First-principles data

Compound; Theory; Remark; Theoretical insulator bandgap Eg [eV]
amorphous Ti0.8Ga0.2O1.9 on 4H-SiC; dielectric-dependent PBE0; a learned potential made the glass; 4.83
film of a-Mg0.6Be0.4O on GaN; dielectric-dependent PBE0; a learned potential made the glass; 6.62
amorphous Zr1O1.71N0.19 on 4H-SiC; dielectric-dependent PBE0; a learned potential made the glass; 4.74
amorphous B0.6Lu0.4O1.5 on GaN; dielectric-dependent PBE0; a learned potential made the glass; 7.64
film of a-Al0.7P0.3O1.8 on GaN; dielectric-dependent PBE0; a learned potential made the glass; 8.59